SbOF3 in Immm
functional: r2SCAN + spin-orbit coupling
SOC-induced valence-band spin splitting: 0.00 meV
k-linear spin-splitting coefficient of the valence band: 0.00 eV Å
spin splitting of the conduction band: 0.00 meV
spin-splitting strength α in the conduction band: 0.00 eV Å

BaTeS3 in #33
functional: r2SCAN + spin-orbit coupling
SOC-induced valence-band spin splitting: 19 meV
k-linear spin-splitting coefficient of the valence band: 0.33 eV Å
spin splitting of the conduction band: 54 meV
spin-splitting strength α in the conduction band: 0.73 eV Å

SrBaH2Cl2 in #99
functional: r2SCAN + spin-orbit coupling
SOC-induced valence-band spin splitting: 0.00 meV
k-linear spin-splitting coefficient of the valence band: 0.05 eV Å
spin splitting of the conduction band: 0.00 meV

cesium rubidium zinc hydride CsRb3Zn2H8 in #164
functional: r2SCAN + spin-orbit coupling
SOC-induced valence-band spin splitting: 0.00 meV
k-linear spin-splitting coefficient of the valence band: 0.00 eV Å
spin splitting of the conduction band: 0.00 meV
spin-splitting strength α in the conduction band: 0.00 eV Å

HgTl2SiSe4 in #121
functional: r2SCAN + spin-orbit coupling
SOC-induced valence-band spin splitting: 0.00 meV
spin splitting of the conduction band: 0.00 meV
spin-splitting strength α in the conduction band: 0.09 eV Å

NH4B3H8 in Cmcm
functional: r2SCAN + spin-orbit coupling
SOC-induced valence-band spin splitting: 0.00 meV
k-linear spin-splitting coefficient of the valence band: 0.00 eV Å
spin splitting of the conduction band: 0.00 meV
spin-splitting strength α in the conduction band: 0.00 eV Å

C3H3F3LiNO3S in #14
functional: r2SCAN + spin-orbit coupling
SOC-induced valence-band spin splitting: 0.00 meV
k-linear spin-splitting coefficient of the valence band: 0.00 eV Å
spin splitting of the conduction band: 0.00 meV
spin-splitting strength α in the conduction band: 0.00 eV Å

C2H10MgN8O4 in P21/c
functional: r2SCAN + spin-orbit coupling
SOC-induced valence-band spin splitting: 0.00 meV
k-linear spin-splitting coefficient of the valence band: 0.00 eV Å
spin splitting of the conduction band: 0.00 meV
spin-splitting strength α in the conduction band: 0.00 eV Å